Simulation summary

We ran r2SCAN meta-GGA on La2Zn5Pb (space group Cmcm) and found that its heat of formation is -0.47 eV/atom.